monoclinic HfSn<sub>2</sub>PtS<sub>8</sub> [C2/m], -1.5% biaxial strain in the (100) plane; DFT-r2SCAN (remark: without LO-TO splitting); highest Γ-point phonon frequency 344 cm-1
BeAg2SiTe4 [I-42m]; DFT-PBEsol; bulk modulus K 53 GPa
trigonal ZrNiCuAl [P-3m1]; DFT (LDA); formation energy from the elements -0.53 eV atom⁻¹
TiCrRu6 [P4/mmm]; DFT-HSE06; mean atomic volume 13.3 Å³/atom
orthorhombic AlBN<sub>2</sub> [Pmn2<sub>1</sub>], at 12 GPa; DFT-r2SCAN; lowest ω<sub>opt</sub>(Γ) (< 0 if imaginary) 298.1 cm-1; average lattice thermal conductivity at 300 K 105.8 W/(m K); Tr(κ<sub>L</sub>)/3 at 300 K with zero isotopic mass variance 108.7 W/(m K)
Sn2PbSiO8 [Cmmm]; DFT-r2SCAN; directionally averaged hole effective mass (harmonic mean) 1.702 m_0; G<sub>VRH</sub> 101.0 GPa; aggregate Young's modulus Y (VRH) 260.8 GPa; ν (Hill average) 0.292; longitudinal sound speed in the polycrystalline material 6.849 km/s
PbCr2O6 [P-31m]; DFT-r2SCAN; mean atomic volume 12.1 Å³/atom
cubic ScPt<sub>7</sub> [Fm-3m]; DFT-HSE06; mean atomic volume 15.4 Å³/atom